First-principles data

| compound | space group | case | theory | remark | result | measured |
|---|---|---|---|---|---|---|
| niobium vanadium oxide (NbVO$_4$) | Pmn2$_1$, no. 31 | +0.75% [010] uniaxial strain | PBE | - | net magnetic moment μ 0.3 μ_B/atom | - |
| lithium gallium nitride (Li$_3$GaN$_2$) | I4$_1$/amd, no. 141 | - | HSE06@PBE | - | computed lowest direct bandgap 2.701 eV | Li3GaN2 (cubic, Ia-3): band gap = 4.15 eV |
| tantalum molybdenum sulfide (TaMoS$_4$) | - | two-dimensional (2D) nanosheet | PBEsol | - | N(E) within ~0.2 eV of E$_F$ 0.437 states/eV per atom | - |
| trigonal Se | - | at a pressure of 4 GPa | r2SCAN+D3(BJ) | - | lattice parameter a 3.953 angstrom; c lattice constant 5.095 angstrom; calculated density 5.707 g/cm3; average distance from each atom to its closest neighbor 2.407 angstrom; minimum distance from Se to its nearest neighbors 2.407 angstrom; distance from selenium to the furthest atom in its first coordination sphere 2.407 angstrom | Se (gray, P3121) at ambient pressure: a = 4.36, c = 4.95 Å (298 K); Se (α, blue, hexagonal, P3121) at ambient pressure: density = 4.79 g/cm³ (293 K) |
| lead zirconium telluride (Pb$_3$Zr$_2$Te$_7$) | I4/mmm, no. 139 | - | r2SCAN | doubtful: it includes the strain energy of another functional's geometry | formation enthalpy -0.4 eV atom⁻¹ | - |
| Ga3PAs2 | P3m1 | - | PBE | - | formation enthalpy -0.4 eV atom⁻¹ | - |
| dysprosium cobalt germanide (Dy$_4$Co$_3$Ge$_{12}$) | Pmm2, no. 25 | - | PBE | - | lattice parameter a 4.084 angstrom; unit-cell edge length b 4.088 angstrom; c lattice constant 21.44 angstrom | - |
| Al1 As1 Ga1 N1 | R3m, no. 160 | -1% [0001] uniaxial strain | PBE | - | lattice parameter a 3.558 angstrom; c lattice constant 18.07 angstrom; calculated density 4.668 g/cm3; average distance from each atom to its closest neighbor 2.105 angstrom; minimum distance from Ga to its nearest neighbors 1.988 angstrom; distance from gallium to the furthest atom in its first coordination sphere 1.988 angstrom | - |
| TaSi3C2Ge2 | P3m1 | at 12 GPa | r2SCAN | - | N(E) within ~0.2 eV of E$_F$ 0.342 states/eV per atom | - |
| Al2 As1 Sb1 | C222, no. 21 | -4.5% [100] uniaxial strain, lateral dimensions fixed | PBE | - | elastic strain energy 15.47 meV per atom; stress along the uniaxial loading direction (positive for tension) -4.160 GPa | - |
| lead zirconium oxide (PbZrO$_3$) | Pnma, no. 62 | +3% [010] uniaxial strain | PW91 | - | computed lowest direct bandgap 2.744 eV | - |
| CuPt-ordered GaInAs2 | R3m | - | r2SCAN+D3(BJ) | - | cell volume per atom 25 Å³/atom | - |